Simulation summary

Compound	System	Method	Remark	Contact hyperfine parameter for O-17 [MHz]	Smallest-magnitude ¹⁷O A-tensor principal component [MHz]	¹⁷O hyperfine tensor eigenvalue of second-largest magnitude [MHz]	¹⁷O HFC tensor principal value of greatest magnitude [MHz]
InGaZnO₄ (amorphous, quench rate = 270 K/ps)	O atom (neighbours In at 2.09 Å (which has 3 O), In at 2.09 Å (6 O), In at 2.12 Å (6 O); 2.88 Å from the defect) at an O vacancy holding one H (charge 0; as H on metal; the missing O was bonded to 1 In, 1 Ga and 2 Zn; nearest metals Ga at 1.9 Å, Zn at 2.4 Å, Zn at 2.5 Å, In at 2.9 Å and Ga at 3.4 Å)	HSE06 on r2SCAN geometries	not checked against measurements; a learned potential made the glass; this form is never the stable one in HSE06	-51.3	-40.0	-40.5	-73.3